DFT results

compound & symmetry & system & theory & result \\
\hline
orthorhombic ordered Si$_{0.5}$Ge$_{0.5}$ & No. 62 & (100) surface, film thickness: 13.1 Å, termination: H & DFT-PBE & centre-to-centre vertical distance between the film's highest and lowest atoms other than hydrogen 10.56 Å; shortest distance between non-H atoms 2.374 Å \\
vacancy-ordered double perovskite Rb2PdCl6 & Fm-3m & (111) surface, 11.4 Å film & SCAN & IP 7.04 eV \\